r²SCAN run on AlOs [No. 221], point defect I_{i}, I takes a site of Al and pushes that atom out, under 1 bar each of HI and H2, if no compound forms (remark: not checked against measurements; the lowest interstitial has a host atom off its site, which may take a high barrier to reach; the small cell strains the interstitial, raising its energy) finished: log10 of the iodine solubility (atoms per host atom) at 100 °C = -147.3, log10 of the iodine solubility (atoms per host atom) at 400 °C = -83.9, log10 of the iodine solubility (atoms per host atom) at 800 °C = -54.4
PBEsol on rescaled r²SCAN geometries run on palladium (Pd) [No. 225], I bound to a monovacancy, vacancies in equilibrium, under 1 bar each of HI and H2, if no compound forms (remark: not checked against measurements; run without spin, though r2SCAN would give the crystal moments) finished: log10 of the iodine solubility (atoms per host atom) at 100 °C = -8.7, log10 of the iodine solubility (atoms per host atom) at 400 °C = -6.9, log10 of the iodine solubility (atoms per host atom) at 800 °C = -6.0